* orthorhombic Al₂Fe (space group Pmmm, No. 47): GGA-PBE D(E) averaged from about 0.4 eV below to about 0.4 eV above E_F 0.516 states/eV per atom, maximum atom-resolved spin moment 1.023 μB